Formula; System; Method; Remark; Result
a free-standing (-111) film of 6 cation layers cut from monoclinic (P21/c) Hf0.5Zr0.5O2; Hf and Zr in alternate planes, with 2 H2O taken up on each face, doped with 2 Y for Hf and 1 O vacancy per 44 Å² cell, dopants in the second cation layer at the face with the higher vacuum level before doping; one-shot HSE06 on r2SCAN+rVV10 orbitals and geometries; not checked against measurements; E_sol (from bixbyite Y2O3, releasing m-HfO2) 0.542 eV per Y
free-standing ZrO2 slab (parent phase: monoclinic P21/c, orientation: (-111), cation layers: 6); bare, doped with 1 Y for Zr and 1 interstitial H per 44 Å² cell, dopants in the middle layers; LDA on r2SCAN+rVV10 geometries; not checked against measurements; "solution energy, taking up bixbyite Y2O3 and H2O and giving off monoclinic ZrO2 -0.243 eV per Y; absolute change on doping in the vacuum-level difference between the two faces 0.14 eV"
free-standing HfO2 slab (parent phase: monoclinic P21/c, orientation: (001), cation layers: 6); 2×1 cell, bare, doped with 1 Y for Hf and 1 interstitial H per 53 Å² cell, dopants in the second cation layer; one-shot HSE06 on r2SCAN+rVV10 orbitals and geometries; "not checked against measurements; includes a move of the H to the surface"; solution energy, taking up bixbyite Y2O3 and H2O and giving off monoclinic HfO2 -0.758 eV per Y